DFT results

Q: What does r2SCAN+SOC give for MgLa2NiIn (P4/mmm, No. 123) ([110], [001] shear strain component = +3%)?
A: The density of states within about 0.2 eV of the Fermi energy is 0.780 states/eV per atom, the ΔE vs. the undeformed cell is 1.795 meV/atom and the σ_shear is 0.674 GPa.

Task: estimate the SCAN+rVV10 result for Li14Mn2O9 (P-3, No. 147) (biaxially strained by +3% in the (0001) plane).
Answer: maximum spin magnetic moment on a single atom 4.307 μB

Q: What does DFT-LDA give for VWAl (P3m1, No. 156)?
A: The density of states within about 0.2 eV of the Fermi energy is 0.479 states/eV per atom and the mean Fermi speed is 3.789 10⁵ m/s.

Q: What does DFT-LDA give for KRb5Au2Br4 (C2/m, No. 12)?
A: The computed energy gap is 3.10 eV.

Task: estimate the SCC-DFTB+LJ (tight binding) result for C36H30S6 (P-1, No. 2).
Answer: computed energy gap 1.65 eV

Experimentally, SiC (P63mc) has a hole mass of 1 m_e (6H). Experimentally, SiC (cubic, F-43m) has a smallest direct gap of 6.0 eV (300 K).
Task: estimate the HSE06 hybrid DFT result for 6H-silicon carbide.
Answer: computed lowest direct bandgap 4.159 eV, hole effective mass m_h* harmonically averaged over directions 0.585 m_e and median optical transition energy E_med 8.901 eV

Task: estimate the MACE-MPA-0 (machine-learned potential) result for Hg2SSe (I41/amd, No. 141).
Answer: volume 23.2 Å³/atom

Q: What does HISS give for carbon disulphide (P42/mnm, No. 136) (external pressure of 2 GPa)?
A: The computed energy gap is 3.39 eV.

Task: estimate the AM05 result for TiMnAs (P-62m) (spins up-up-down).
Answer: magnetization M 0.07 Bohr magnetons per atom

Q: What does PET-MAD-S 1.6 (machine-learned potential) give for Zr2GeAs3 (P-4m2, No. 115)?
A: The elastic stiffness constant C44 is 37.04 GPa, the Poisson's ratio (Hill) is 0.270, the longitudinal sound velocity v_l (polycrystalline) is 4.899 km s⁻¹, the transverse sound velocity v_t of the polycrystalline aggregate is 2.749 km s⁻¹ and the elastic Debye temperature θ_D is 340.3 K.

Q: What does TPSS give for Hf3Zr3PdSb2 (P-62m, No. 189) (remark: doubtful: it includes the strain energy of another functional's geometry)?
A: The E_f is -0.63 eV atom⁻¹.

Q: What does HSE06 hybrid DFT give for EuCu2Ga2 (P4/nmm, No. 129)?
A: The volume is 18.9 Å³/atom.

Q: What does DFT-LDA give for Pb3Sb2O8 (C2/m, No. 12) (biaxially strained by -1.5% in the (001) plane)?
A: The electron effective mass is 0.38 m_e.

Task: estimate the MACE-MPA-0 (machine-learned potential) result for Ni4Cu5Ru3 (P3m1, No. 156).
Answer: elastic stiffness constant C11 305.9 GPa, elastic stiffness constant C12 148.8 GPa, elastic stiffness constant C13 107.2 GPa, elastic stiffness constant C33 346.5 GPa and elastic stiffness constant C44 38.28 GPa

Q: What does r2SCAN meta-GGA give for Ru4NiPt3Al8 (I4/mmm, No. 139)?
A: The density of states within about 0.4 eV of the Fermi energy is 0.191 states/eV per atom.

Task: estimate the SOGGA result for Hf5C4O (R-3m, No. 166).
Answer: computed energy gap 0.00 eV

Task: estimate the TPSS result for L12 TiIr3 (Pm-3m, No. 221) (external pressure of 2 GPa).
Answer: density of states within about 0.2 eV of the Fermi energy 0.680 states/eV per atom and mean Fermi speed 4.768 10⁵ m/s

Q: What does DFT-LDA give for Ta5Ag3 (C2/m, No. 12)?
A: The density of states within about 0.2 eV of the Fermi energy is 0.862 states/eV per atom.

Q: What does r2SCAN meta-GGA give for LiRhSi2O6 (R3, No. 146)?
A: The E_f is -2.15 eV atom⁻¹.

Task: estimate the HSE06+D3(BJ) result for C16H22N2O4S (P1, No. 1) (external pressure of 4 GPa).
Answer: computed lowest direct bandgap 1.862 eV and hole effective mass m_h* harmonically averaged over directions 0.747 m_e

Q: What does GGA-PBEsol give for TiTa4Re5 (P4/mmm, No. 123)?
A: The E_f is -0.41 eV atom⁻¹.

Task: estimate the r2SCAN+rVV10 result for YMnNi4 (F-43m, No. 216).
Answer: computed energy gap 0.00 eV

Q: What does GGA-PBEsol give for BaGe7P10 (P1, No. 1)?
A: The E_f is -0.15 eV atom⁻¹.

Q: What does GGA-PBEsol give for CrMnPt4Al2 (P4/mmm, No. 123) (remark: not the ground state)?
A: The E_f is -0.63 eV atom⁻¹.